Simulation summary

According to r2SCAN with independent particles and HSE06's gap, at 589 nm, TiNbSbO6 (space group Cc) has a refractive-index anisotropy Δn at 589 nm (when below the direct energy gap) of 0.094 and a sub-direct-gap refractive index n(589 nm) of 2.44. At the a learned potential, on a structure that the potential relaxed and DFT didn't level, Y$_3$Ge$_2$S$_3$ (space group I4/mmm) shows an equilibrium volume V$_0$ from ML force field relaxation only (no DFT relaxation) of 21.21 Å^3/atom, an E$_f$ (MLIP energy and geometry, not DFT-relaxed) of -1.810 eV/atom and a ΔE$_{MLIP}$ vs. competing phases (MLIP-relaxed, not DFT-relaxed) of -25 meV/atom. According to r2SCAN+rVV10, Hg2AuSbF6 (space group P-31m) has an atomic volume of 15 Å^3/atom. At the DFT-PBEsol level, Sc$_2$InC MAX phase shows a formation energy of -0.6 eV/atom. At the DFT-HSE06 level, AsPSe3 (space group R3m) shows a computed lowest direct bandgap of 0.78 eV. At the DFT-r2SCAN level, Y$_3$Ni$_2$ (space group R$\bar{3}$) shows a root-mean-square Fermi speed ⟨v_F²⟩^(1/2) of 1.52 10⁵ m/s. At the DFT-PBEsol level, LaMg3Zn2 (space group P6/mmm) shows an atomic volume of 22 Å^3/atom. According to perturbation theory (r2SCAN), CuBe$_2$BS$_4$ (space group Pmn2$_1$) has an ε$_∞$ (AMSET input) of 6.1.